First-principles data

formula & space group & method & result \\
\hline
LiTb₂FeO₆ & R-3 & r2SCAN+U & 5d orbital population per Tb atom (occupied states) 1.2; DOS-weighted average of E − E_VBM over occupied Tb 5d states -2.83 eV; 3d orbital population per Fe atom (occupied states) 5.6; DOS-weighted average of E − E_VBM over occupied Fe 3d states -5.56 eV; 2p orbital population per O atom (occupied states) 4.9; DOS-weighted average of E − E_VBM over occupied O 2p states -2.32 eV \\
Sc₂VB₆ & P6/mmm & DFT (r2SCAN) & cell volume per atom 9.2 Å^3/atom \\